compound & case & functional & remark & result \\
\hline
the gas-phase dissociative electron attachment e⁻ + CoCl2(AsH3) → CoCl(AsH3) + Cl⁻ & - & CCSD(T)//ωB97X-D3(BJ) & not checked against measurements & thermochemical threshold E$_{th}$(0 K) 0.03 eV \\
wurtzite AlN with Mg on 16.7% of the cation sites and Si on 16.7% of the cation sites & (0001) film at +3% biaxial strain, one quasi-random Al32Mg8Si8N48 cell, single domain & DFT-LDA & not checked against measurements & piezoelectric modulus e$_{33}$ 2.28 C/m²; piezoelectric modulus e$_{31}$ -0.48 C/m²; piezoelectric modulus e$_{15}$ -0.15 C/m²; substrate-clamped piezoelectric coefficient (e$_{31}$,f) -1.48 C/m² \\